{"formula": "diamond cubic Si", "sg": "Fd-3m", "case": "Zn on Si's site next to interstitial Fe, charge -1, spin 3/2, about C3v symmetry, nucleus: Si with 4 Si at 2.35 to 2.36 Å, 4.61 Å from the atom with the most spin, mean of 3 alike", "xc": "DFT-HSE06", "remark": "the isotropic part lacks core polarization", "²⁹Si Fermi contact term [MHz]": -2.80, "b(²⁹Si) (A∥ = a + 2b) [MHz]": -0.37}